{"compound": "reaction Ir(Me-amd)(CO)2* + H* → Ir(CO)2* + HMe-amd* on Si-terminated IrSi(011) (axes b < a < c)", "system": "HMe-amd: N,N'-dimethylacetamidine, Me-amd: N,N'-dimethylacetamidinate", "method": "r²SCAN+rVV10//rev-vdW-DF2", "remark": "the same calculation in rev-vdW-DF2 missed its lab check", "activation energy Ea (reference: reactants adsorbed separately) [eV]": 0.54}